DFT results

1. gaseous In(NHMe)3, name: tris(methylamido)indium: ωB97X-D3(BJ) Hirshfeld charge on the In atom 0.67 e, Hirshfeld charge on each methylamido ligand -0.22 e
2. Si-on-C substitutional center near the interface of SiO₂ with the polar basal planes of 4H-SiC, 3.0 Å into 4H-SiC from interface 2 (C face, (0001̄), 4H-SiC/SiO₂), site bonded to 4 Si: r²SCAN (remark: one site in one model; one charge is only metastable; includes a wider rearrangement of the stack; the same calculation in HSE06 missed its lab check) transition level above valence band of 4H-SiC (+2/+1) -0.57 eV
3. gaseous Ir(NMe2)3, name: tris(dimethylamido)iridium: binary-encounter-Bethe (BEB) theory on Hartree-Fock orbitals with an ωB97M-V threshold (remark: not checked against measurements; Hartree-Fock's electronic state may differ from DFT's) total electron-impact ionization cross section at 50 eV 28.3 Å², total electron-impact ionization cross section at 70 eV 30.0 Å², total electron-impact ionization cross section at 100 eV 29.3 Å², total electron-impact ionization cross section at 200 eV 23.4 Å², total electron-impact ionization cross section at 500 eV 13.8 Å², total electron-impact ionization cross section at 1000 eV 8.41 Å²
4. amorphous SiO₂ surface with an OH density of 4.1 nm⁻², HfCl4 adsorbed on a full inhibitor layer of dichlorodimethylsilane (bound by SiMe2Cl2 + H* → SiC2H6Cl* + HCl; 2.8 per nm²), 1.45 nm² surface unit cell, gas-phase pressure of 10 Pa: transition-state theory on optB88-vdW//r2SCAN+rVV10 (remark: not checked against measurements; one patch of a glass that a learned potential made; the slab has a lower form; with estimated vibrations) log10 of the equilibrium fractional coverage by the intact molecule, ignoring reactions (250 °C) -7.7
5. gaseous ICl, name: iodine monochloride: CCSD(T)//ωB97X-D3(BJ) (remark: not checked against measurements) vertical ionization energy 9.97 eV, adiabatic ionization energy 9.97 eV, vertical electron affinity 1.20 eV, adiabatic electron affinity 2.38 eV, anion vertical detachment energy 3.22 eV
6. surface reaction TaBr₅* + H* → TaBr₄* + HBr* on the Si-terminated TaSi₂(101̄2) surface: harmonic transition-state theory on r2SCAN+rVV10//rev-vdW-DF2 (remark: the same calculation in rev-vdW-DF2 missed its lab check on barriers; the barrier may be far too high, as the path may not begin at the reactant's lowest pose) log10 of the forward rate constant in s⁻¹ (200 °C, per site at unit coverages) -0.6, log10 of the forward rate constant in s⁻¹ (300 °C, per site at unit coverages) 1.9, log10 of the forward rate constant in s⁻¹ (400 °C, per site at unit coverages) 3.6, log10 of the backward rate constant in s⁻¹ (300 °C, per site at unit coverages) 7.0
7. a-WO₃ surface (4.1 OH nm⁻²) representing the native oxide of tungsten, (1,3-cyclohexadiene)(p-cymene)ruthenium adsorbed, 1.46 nm² surface unit cell, gas-phase pressure of 10 Pa: transition-state theory on optB88-vdW//r2SCAN+rVV10 (remark: not checked against measurements; an electron probably moves on adsorption; one patch of a glass that a learned potential made; the adsorbed molecule is an ion) log10 of the equilibrium fractional coverage by the intact molecule, ignoring reactions (250 °C) -1.6
8. bare RuAl(110), F atom (bonded to C; one of 3 alike) of intact adsorbed CF3COOH, coverage 1.00 per nm²: r2SCAN ΔSCF on r2SCAN+rVV10 geometries (remark: not checked against measurements) core-level F 1s binding-energy shift (relative to F bonded to C in gaseous CF3COOH, after adding the adsorbate-free surface's work function) -2.05 eV, initial-state part of the F 1s shift (relative to F bonded to C in gaseous CF3COOH, after adding the adsorbate-free surface's work function) -0.13 eV, final-state (screening) part of the F 1s shift (relative to F bonded to C in gaseous CF3COOH, after adding the adsorbate-free surface's work function) -1.92 eV
9. gas-phase dissociative electron attachment e⁻ + AlH(SiMe3) → Al(SiMe3) + H⁻: PBE0-D3(BJ)//ωB97X-D3(BJ) (remark: not checked against measurements) thermochemical threshold energy at 0 K 1.78 eV
10. amorphous Al2O3 with 7.2 OH per nm², MoCl5 adsorbed on a full inhibitor layer of ethanol (bound by EtOH + OH* → C2H5O* + H2O; 5.4 per nm²), 1.11 nm² cell, gas at 10 Pa: transition-state theory on optB88-vdW//r2SCAN+rVV10 (remark: not checked against measurements; one patch of a glass that a learned potential made; the slab has a lower form; with estimated vibrations) log10 of the equilibrium fractional coverage by the intact molecule, ignoring reactions (400 °C) -7.6
11. tetragonal (P42/nmc) Hf0.5Zr0.5O2 with Y on 6.25% of the cation sites and compensating vacancies on 1.56% of the O sites, clamped to the polar phase's (111) plane at -1% biaxial strain, in its own lowest orientation, one quasi-random Hf15Zr15Y2O63 cell: r2SCAN+rVV10 (remark: the tetragonal cell is distorted, and is tetragonal only on average) mean Born effective charge of Y 3.98 e, mean Born effective charge of Hf 5.24 e, mean Born effective charge of Zr 5.37 e, mean Born effective charge of O -2.65 e
12. otherwise clean Si(001)-2×1, reaction SiHCl* → Si* + HCl(g) (elimination from an adsorbed fragment; the group's Cl leaves with one of its own H atoms) bridging neighbouring atoms of two dimers in one row (Si and Si), 2.36 nm² cell: RPBE//r2SCAN+rVV10 (remark: not checked against measurements; a state with two lone dangling bonds may have a lower, spin-polarized form) reaction energy (to the separated products) 1.62 eV
13. W-O bond breaking by acid hydrolysis (H₃O⁺, aqueous) in the WO₂(OH)-OWO₂OH cluster model of WO₃, hydrolysis reaction, 3 additional explicit waters, etchant concentration 1 mol/L: PBE0-D3(BJ)/SMD//B3LYP-D4 (remark: this method missed its lab check; probably too high, as the hydronium must stay beside the bond; includes the metal's uptake of water; the metal may hold too few waters; forms with a further bridge, which can be much lower, were left out) Gibbs energy of the reactant complex relative to the separated reactants (25 °C) 3.7 kJ/mol, Gibbs energy of the transition state relative to the separated reactants (W-O breaks, 25 °C) 52.1 kJ/mol, Gibbs energy of the product complex relative to the separated reactants (25 °C) 25.5 kJ/mol
14. InAs (F-43m) with S on 6.25% of the As sites (1.1×10²¹ cm⁻³), periodic array of neutral dopants, at the undoped r2SCAN+rVV10 lattice, no spin-orbit coupling: HSE06 on r2SCAN geometries (remark: not checked against measurements) dopant scattering potential for electrons (rms matrix element times cell volume, between states 1.03 Å⁻¹ apart and 1.19 eV from the band edge) 54 eV Å³
15. the reaction B2* → 2 B* on Mo(321): r2SCAN+rVV10//rev-vdW-DF2 (remark: not checked against measurements) reaction energy (each species adsorbed separately) 0.19 eV
16. amorphous Ga-Zn oxide (Ga:Zn = 1:5), O atom (bonded to 1 Ga and 2 Zn; 3.45 Å from the defect) at an O vacancy holding one H (charge +1; as H on metal; the missing O was bonded to 4 Zn; nearest metals Zn at 1.7 Å, Zn at 2.1 Å, Zn at 2.7 Å, Zn at 2.7 Å and Ga at 3.2 Å): LAK on r2SCAN geometries (remark: such values missed their lab check; a learned potential made the glass) quadrupole coupling C_Q of ¹⁷O 4.62 MHz